DFT results

Rb$_2$Au$_2$SeTe(010) surface (Amm2, #38), 7.0 Å thick layer
functional: SG4
remark: doubtful: the cells may differ in a second way, such as a distortion that only some of them made, so their differences needn't come from the stated change
calculated E$_g$^dir: 1.787 eV

MgHgS$_2$ (Pna2$_1$, #33)
functional: vdW-DF2
calculated E$_g$^dir: 1.557 eV

Y$_3$Sc$_7$, (100) slab, ~8 Å thick ({110} of the parent cubic lattice), outermost Sc replaced by Zr
functional: r²SCAN
calculated energy gap: 0.00 eV

InAlN$_2$ (Pna2$_1$, #33)
functional: HSE12s
calculated energy gap: 2.98 eV
measured: Al0.5In0.5N (alloy, wurtzite, P63mc): optical gap 2.56 eV (film, sputtered on sapphire, degenerate n-type 10^20-10^21 cm-3, Burstein-Moss shifted)

CdHgZn$_6$TeSe$_7$ (Cm, #8)
functional: r²SCAN
formation energy from the elements: -0.69 eV per atom

β-Ta$_2$N, N-site Cl (site 2 of 2), on 1 of 9 sublattice sites
functional: PBEsol
mean density of states in a window of roughly ±0.4 eV centred on E$_F$: 0.463 states/eV per atom

AlB2-type MgB2 (P6/mmm), Zr substituting for Mg, 4.17% Zr
functional: r²SCAN+D3(BJ)
mean density of states in a window of roughly ±0.4 eV centred on E$_F$: 0.201 states/eV per atom

Ag4SnSe5 (I4/m), (001) surface, 10.9 Å film
functional: BEEF-vdW
vacuum work function: 5.07 eV

Ga$_2$SeS (P2/m, #10), 2D slab, number of layers: 1
functional: LDA
cleaving energy: 0.16 J/m²

ZrS2Br2, sheet
functional: r²SCAN
calculated max. energy gap near E$_F$: 1.878 eV
calculated gap between the highest occupied and lowest unoccupied levels: 1.878 eV

LaCoC (P2$_1$/c, #14)
functional: SevenNet-0 (machine-learned potential)
atomic volume: 16.1 A^3/atom

MgY$_3$Ir$_2$RhZn$_2$ (Amm2, #38)
functional: r²SCAN
mean density of states in a window of roughly ±0.4 eV centred on E$_F$: 0.473 states/eV per atom